DFT results

Calculations on Ni with DFT-LDA yield a magnetic moment of 0.56 μ_B/atom. In experiments on it, the saturation moment per atom is 0.6 μB (bulk value).
With r2SCAN meta-GGA, we obtain for rock-salt AlN a bulk elastic modulus of 274 GPa. In experiments on it, the bulk modulus is 221 GPa (rocksalt).